Calculated properties

With SCAN, we obtain for B2 NiMn (Pm-3m) a magnetization M of 0.00 μ_B/atom.